Calculations on tetragonal Pb3MgS4 (space group P4/mmm, tetragonal) ((001) in-plane biaxial strain of +1%) with r²SCAN yield a reciprocal of the direction-averaged inverse hole effective mass of 0.156 m0, a strain-induced change in total energy of 2.145 meV atom⁻¹ and a ⟨σ∥⟩ (tension positive) of 1.393 GPa.
Calculations on rhombohedral C3H12AlN (space group R3m, rhombohedral) with mBJ (remark: doubtful) yield a reciprocal of the direction-averaged inverse hole effective mass of 7.112 m0.
With SG4, we obtain for monoclinic C8H4N2S2 (space group P21/c, monoclinic) (pressurized to 6 GPa) a reciprocal of the direction-averaged inverse hole effective mass of 1.686 m0.
With r²SCAN, we obtain for rhombohedral Ba3Be3As2PH3 (space group R3, rhombohedral) ((10-10) in-plane biaxial strain of +1.6%) (remark: doubtful: two programs disagree under PBEsol) a reciprocal of the direction-averaged inverse hole effective mass of 0.824 m0.
With PBEsol, we obtain for triclinic RbKH2S2O6 (space group P1, triclinic) (-3% [001] uniaxial strain) (remark: doubtful) a reciprocal of the direction-averaged inverse hole effective mass of 4.500 m0.
Calculations on cubic LiTaIrAl (space group F-43m, cubic) with optB86b-vdW yield a reciprocal of the direction-averaged inverse hole effective mass of 0.279 m0, a Hill-averaged shear modulus GH of 101.5 GPa, a Hill-averaged Young's modulus of 257.3 GPa, an elastic stiffness coefficient c11 of 267.9 GPa and an elastic stiffness coefficient c12 of 143.2 GPa.
Calculations on TaNO (space group C2/m) with TASK (remark: doubtful) yield a reciprocal of the direction-averaged inverse hole effective mass of 1.177 m0.
Calculations on monoclinic Pb5Se2I6 (space group C2/m, monoclinic) (keeping the Pb5S2I6 lattice) with r2SCAN+rVV10 (remark: doubtful) yield a reciprocal of the direction-averaged inverse hole effective mass of 0.660 m0.
With MS0, we obtain for trigonal ScTlSe2O8 (space group P-3m1, trigonal) (remark: doubtful) a reciprocal of the direction-averaged inverse hole effective mass of 3.309 m0.
With r2SCAN+rVV10, we obtain for ScSiGeTaO8 (space group I-4m2) (+2.4% biaxial strain in the (001) plane) a reciprocal of the direction-averaged inverse hole effective mass of 2.551 m0.
Calculations on wurtz-kesterite Ag2ZnSiS4 (pressurized to 1.5 GPa) with PBEsol+D3 yield a reciprocal of the direction-averaged inverse hole effective mass of 0.869 m0.
With rVV10, we obtain for orthorhombic C3H20N4Se10 (space group Fmm2, orthorhombic) (remark: doubtful) a reciprocal of the direction-averaged inverse hole effective mass of 2.605 m0.